{"compound": "zinc-blende ZnSe", "space_group": "F-43m", "method": "PBEsol", "zinc–selenium distance for the 4 closest selenium neighbors [Å]": 2.44, "k_stretch(Zn–Se) for the 4 nearest Se atoms [eV/Å²]": 4.1}
{"compound": "MoCl5 adsorbed on bare Cu(111)", "system": "coverage 1.14 per nm², intact", "method": "vdW-DF2", "closest bonding distance of adsorbate Mo to surface Cu [Å]": 2.81}
{"compound": "amorphous indium gallium zinc oxide with an atomic ratio of In:Ga:Zn = 1:1:2", "system": "O atom (bonded to 2 In and 2 Zn; 3.77 Å from the defect) at interstitial H (charge -1; as a hydroxyl; nearest metals Zn at 2.3 Å, Zn at 2.4 Å, In at 2.5 Å, Zn at 2.8 Å and Zn at 3.1 Å)", "method": "LAK on r²SCAN geometries", "remark": "such values missed their lab check; a learned potential made the glass; metals trap two of the electrons, and in HSE06 such forms are almost never as stable as charge +1", "¹⁷O quadrupole coupling constant (C_Q) [MHz]": -1.72}
{"compound": "CH3N* dissociation to CH3* + N* over Si-terminated HfSi(210) (lattice constants b < c < a)", "method": "RPBE//rev-vdW-DF2", "activation barrier relative to the adsorbed reactant [eV]": 1.73}
{"compound": "gas-phase reaction TaCpCl4 → TaCpCl3 + Cl", "method": "a collision-limit estimate on ωB97M-V//PBE0-D3(BJ)", "remark": "not checked against measurements", "upper-bound log10 k(p→∞) at 200 °C, with k in s⁻¹": -16.7, "upper-bound log10 k(p→∞) at 300 °C, with k in s⁻¹": -10.6, "upper-bound log10 k(p→∞) at 400 °C, with k in s⁻¹": -6.3}
{"compound": "unpassivated, adsorbate-free Ge(001) surface, 2×1", "system": "reaction Ga (adatom) + Ge (top layer) → Ga (top layer) + Ge (adatom) (incorporation of an adatom), surface cell area 2.56 nm²", "method": "r²SCAN+rVV10", "average Ga-surface bond length for an adsorbed Ga atom [Å]": 2.66, "mean Ga-host bond distance (Ga in the surface layer) [Å]": 2.45}
{"compound": "gaseous Ir(OAc)", "system": "name: (acetato)iridium", "method": "ωB97M-V without VV10//ωB97X-D3(BJ)", "remark": "not checked against measurements; a ground state's spin is unsure", "static isotropic electronic polarizability α_iso [Å³]": 10.5}
{"compound": "gas-phase reaction Co(CO)2(NO)(CNMe) → Co(CO)2(NO) + CNMe", "system": "CNMe: methyl isocyanide", "method": "a collision-limit estimate on r²SCAN-D4//PBE0-D3(BJ)", "remark": "not checked against measurements; the functionals disagree widely; the program warned about an electronic state", "upper-bound log10 k(p→∞) at 200 °C, with k in s⁻¹": -3.8, "upper-bound log10 k(p→∞) at 300 °C, with k in s⁻¹": 0.0, "upper-bound log10 k(p→∞) at 400 °C, with k in s⁻¹": 2.7}